DFT results

formula & symmetry & case & theory & maximum displacement of a host atom from its unrelaxed position [angstrom] \\
\hline
Sb$_4$Se$_3$ & R$\bar{3}$m & neutral O interstitial, supercell of 28 atoms & r2SCAN+D3(BJ) & 0.472 \\
CrRh$_7$ & Fm$\bar{3}$m & neutral O interstitial, supercell of 32 atoms & r²SCAN & 0.412 \\
Ca$_2$RhPt$_3$ & R$\bar{3}$m & neutral H interstitial, supercell of 24 atoms & r²SCAN & 0.099 \\
ZrP2O6F2 & P-3 & neutral F interstitial, 33-atom cell & r2SCAN+D3(BJ) & 0.643 \\